RPBE gives an isolated Pb adatom on Al(100) (remark: the same calculation in r2SCAN+rVV10 missed its lab check on metal adatoms) an E_b of the adatom relative to the free atom (negative = bound) of -3.093 eV.